Formula, System, Functional, Remark, Result
glassy Si3N4, "reaction Si-N + NH3 → Si-NH2 + H-N of one molecule with one Si-N bond, bond selected as typical, Si–N distance 1.74 Å, first shell of 4 N for the attacked Si and 3 Si for the leaving N, Si–N–Si angles involving the bond 118°, 124°", rev-vdW-DF2 on r2SCAN+rVV10 geometries, "barely checked against measurements; a learned potential made the glass; other bonds change too; probably about 0.2 eV too low, to judge by coupled cluster on molecules; the highest of 2 saddles; the attacked bond doesn't fully break; a higher saddle may lie on the way", transition-state energy (relative to the free gas and the empty glass) 3.13 eV
SiO2 glass with six Si atoms per OH group (represented by Si36O75H6), "reaction Si-O + H2O → Si-OH + H-O of one molecule with one Si-O bond, a single typical 1.62 Å bond between the attacked Si (bound to 4 O) and the leaving O (bound to 2 Si, bond angle 142°)", r2SCAN on r2SCAN+rVV10 geometries, "barely checked against measurements; the glass is a bond-switching model; probably about 0.2 eV too low, to judge by coupled cluster on molecules", transition-state energy (relative to the free gas and the empty glass) 1.34 eV; activation barrier (from the molecule's lowest state beside the bond) 1.90 eV
"a-SiBCN (8 at.% H, Si28B24N54C8H10 supercell)", "reaction B-N + H2O → B-OH + H-N of one molecule with one B-N bond, minimum encountered when sampling such bonds", r2SCAN+rVV10, "barely checked against measurements; the glass is a bond-switching model; this glass's gap and easiest reactions may be those of defects; probably about 0.2 eV too low, to judge by coupled cluster on molecules; the attacked bond doesn't fully break", transition-state energy (relative to the free gas and the empty glass) -0.30 eV
amorphous TiO2 with 4.1 OH/nm², "reaction O-[C6H11]* + Ru(EtCp)2 → O-Ru(EtCp)* + [C6H11]EtCp (Ru(EtCp)2 = bis(ethylcyclopentadienyl)ruthenium) at a full inhibitor layer of 3-hexyne (bound by hexyne + H* → C6H11*; 2.7 per nm²), lateral cell area: 1.46 nm²", optB88-vdW//r2SCAN+rVV10, not checked against measurements; a higher saddle may lie on the way; an unconfirmed saddle; one patch of a glass that a learned potential made, transition-state energy (relative to the separated reactants) 2.03 eV; activation barrier (from the adsorbed state) 2.94 eV